transition-state theory on r2SCAN+rVV10 (no better than guessing on published processes) predicts that the initial uptake of HfCl4 after the inhibitor diethyl disulfide (100 Pa; a full layer wherever it stays) on bare W(110) versus amorphous Si3N4 with 4.3 NH2 and 4.3 NH per nm² (precursor at 10 Pa) (remark: this method missed its lab check on sticking probabilities; first steps on ideal surfaces, not a film's selectivity; one patch of a glass that a learned potential made; the limits are for a further step that takes 1 s or no time; the slab has a lower form; this approach missed its lab check on selectivity; uptake on Si3N4 may be too high; uptake on W(110) is rough) has a lower limit of log10 of the uptake-rate ratio W(110)/Si3N4 at 150 °C of -11.5, a lower limit of log10 of the uptake-rate ratio W(110)/Si3N4 at 250 °C of -12.8, a lower limit of log10 of the uptake-rate ratio W(110)/Si3N4 at 350 °C of -13.6, an upper limit of the log10 uptake-rate ratio W(110)/Si3N4 at 150 °C of -4.6, an upper limit of the log10 uptake-rate ratio W(110)/Si3N4 at 250 °C of -4.6 and an upper limit of the log10 uptake-rate ratio W(110)/Si3N4 at 350 °C of -4.5.